DFT results

Formula  Space group  Theory  Remark  Average volume per atom [Å³ per atom]
TaPt2Se4STe  Cm  rev-vdW-DF2  -  22.0
monoclinic Pt3SeS5  Cm, monoclinic  r2SCAN+D3(BJ)  -  19.0
hexagonal Mn7AsP3  P-6m2, hexagonal  GGA-PBEsol  -  11.9
tetragonal CaY2O2  I4/mmm, tetragonal  SevenNet-0 (machine-learned potential)  doubtful: it relaxed to a cell whose proportions differ from the given one's by over 8%  24.6